First-principles data

When Ba3GaGe3 in Imm2 is calculated with r2SCAN meta-GGA, the highest phonon energy ħω_max is 28 meV.